Calculations on tetragonal BeZnO2 (I-42d, no. 122) (+0.5% (100) biaxial strain) with PBEsol yield an average volume per atom of 9 Å^3/atom.

With r2SCAN, we obtain for rhombohedral In5NP4 (R3m, no. 160) (-1.5% strain applied along the [0001] axis) an average volume per atom of 23 Å^3/atom.

Calculations on monoclinic ordered AgGaTe0.5Se1.5 (C2, no. 5) with HISS yield an average volume per atom of 26 Å^3/atom.

Calculations on monoclinic Fe9Ge (C2/m, no. 12) with HSE06 yield an average volume per atom of 13 Å^3/atom.

Calculations on tetragonal ScGa3Al2N6 (P-4m2, no. 115) with WC yield an average volume per atom of 12 Å^3/atom.

Calculations on Ga2AlAsS3 (Cm) with MS2 yield an average volume per atom of 23 Å^3/atom.

With PET-MAD-S 1.6 (machine-learned potential), we obtain for rhombohedral PbGeSeTe (R3m, no. 160) an average volume per atom of 30 Å^3/atom.

Calculations on orthorhombic TiTa2Si6 (C222, no. 21) with PET-MAD-S 1.6 (machine-learned potential) yield an average volume per atom of 14 Å^3/atom.